formula  symmetry  system  method  ionization potential (IP) [eV]
Al₃BN₄  -  two-dimensional structure  HSE06  6.06
orthorhombic MgHf₂O₅ (001)  Cmcm  10.5 Å film  r²SCAN  5.69